DFT results

| crystal | space group | case | functional | computed VBM–CBM gap [eV] |
|---|---|---|---|---|
| CoCuAl₂ | Pmn2₁, #31 | (100) face, 8.3 Å film | DFT (PBE) | 0.0 |
| VMoN2 | P-6m2 | (11-20) surface, 5.7 Å film | DFT (PBEsol) | 0.0 |